Calculated properties

Task: estimate the HSE06 result for TiHfAsSb (P3m1, #156) (P3m1-type order, 12% pairs of dissimilar atoms) (remark: doubtful: it includes the strain energy of another functional's geometry).
Answer: energy relative to the P63mc ordering -58.59 meV/atom

Q: What does rVV10 give for Mo4VSTe9 (Cm)?
A: The V/N is 25.9 Å3/atom.

Task: estimate the PET-OMat-S (machine-learned potential) result for orthorhombic perovskite ZrSrO₃ (Pnma, #62) (ε_biax = +2% in the (100) plane).
Answer: E(ε) − E(0) 9.476 meV/atom and average in-plane stress (tensile positive) 5.205 GPa

Q: What does SOGGA give for Cd₃MgSe₃Te (Pmm2, #25) (ε_biax = -0.5% in the (001) plane)?
A: The calculated Eg is 0.00 eV.

Q: What does rev-vdW-DF2 give for ScGe₂BiTe₅ (P3m1, #156) (under biaxial strain of -3% in the (0001) plane, other dimensions fixed)?
A: The calculated lowest direct band-gap energy E_dir is 0.580 eV.

Q: What does HSE06 give for GaMn₁₆Ge (C2/m, #12)?
A: The mean density of states in a window of roughly ±0.4 eV centred on EF is 0.554 states/eV per atom.

Q: What does GGA-PBEsol give for chalcopyrite AlCuTe₂ (uniaxial strain ∥ [100]: -0.8%)?
A: The average electron effective mass is 0.10 m_e.

Q: What does HSE06 give for ZnAuNi₂ (P4/mmm, #123) (remark: doubtful: the cell isn't fully relaxed)?
A: The V/N is 13.7 Å3/atom.

Q: What does HISS give for Mo₃V (Fm3̄m, #225)?
A: The calculated Eg is 0.00 eV.

Task: estimate the SCAN result for NbTa₂C₃ (I4/mmm, #139) (remark: doubtful: it includes the strain energy of another functional's geometry).
Answer: energy relative to the Cmcm ordering -1.712 meV/atom

Task: estimate the GGA-PBEsol result for Ti₂MgHfP₂ (I4mm, #107).
Answer: lowest zone-center optical phonon frequency (negative if imaginary) 114.9 cm^-1

Task: estimate the r²SCAN result for LuLaS₃ (Pnma, #62).
Answer: ΔEf -2.46 eV per atom

Q: What does vdW-DF2 give for ZnSeO₄ (I4₁/a, #88) (remark: doubtful)?
A: The orientationally averaged effective hole mass (harmonic average) is 6.038 m_e.

Q: What does PET-OMAD-S (machine-learned potential) give for AlGa₂B₂P₅ (R3m, #160) (under uniaxial strain of +2% in the [0001] direction, other dimensions fixed)?
A: The E(ε) − E(0) is 4.794 meV/atom and the σ (uniaxial, tension positive) is 4.519 GPa.

Task: estimate the r²SCAN result for TlInF₆ (R3̄, #148) (lattice parameters set to BiTlF₆ values).
Answer: calculated Eg 3.11 eV

Task: estimate the r²SCAN result for W2RuCo5 (Amm2) (-3% uniaxial strain along [010]).
Answer: longest W–X distance (X = first-shell neighbor) 2.640 Å and mean strain normal to the load axis 0.806 %

Task: estimate the HSE06 result for MnBPb (P21/m) (spins parallel).
Answer: calculated Eg 0.00 eV

Q: What does GGA-PBEsol give for Be2HgZnSeTe3 (Pmm2)?
A: The ΔEf is -0.33 eV per atom.

Task: estimate the HSE12s+SOC result for AuPd₂Pt (P4/mmm, #123) (ε_biax = +3% in the (001) plane).
Answer: calculated Eg 0.00 eV

Task: estimate the GGA-PBEsol result for Ni₃Si₄ (C2/m, #12) (ε_biax = +1.2% in the (010) plane).
Answer: E(ε) − E(0) 3.118 meV/atom and average in-plane stress (tensile positive) 3.292 GPa

Q: What does PET-OMat-S (machine-learned potential) give for In₂FeS₄ (I4̄, #82) (under biaxial strain of -1.5% in the (110) plane, other dimensions fixed)?
A: The E(ε) − E(0) is 2.835 meV/atom and the average in-plane stress (tensile positive) is -1.291 GPa.

Q: What does LDA give for IrSbTe (P2₁/c, #14)?
A: The mean density of states in a window of roughly ±0.4 eV centred on EF is 0.104 states/eV per atom.

Task: estimate the HSE06 result for ZrSnPt2Se8 (P1) (-1% biaxial strain in the (001) plane).
Answer: calculated lowest direct band-gap energy E_dir 1.436 eV

Task: estimate the r²SCAN result for Al₃Co₄Nb (I4/mmm, #139) (ε_biax = +2% in the (001) plane).
Answer: cell length a 4.184 Å, c-axis length 11.43 Å, ρ_calc 6.800 g/cm³, mean nearest-neighbour (NN) spacing 2.513 Å, shortest Nb–neighbor distance in the first coordination shell 2.547 Å and longest Nb–X distance (X = first-shell neighbor) 2.547 Å